Calculated properties

Ca<sub>3</sub>Mg<sub>4</sub>La (P4/mmm), neutral vacant Mg site (next to 4 Ca and 4 La), cell size N<sub>atoms</sub> = 32 / r2SCAN meta-GGA / density of states within about 0.4 eV of the Fermi energy 0.902 states/eV per atom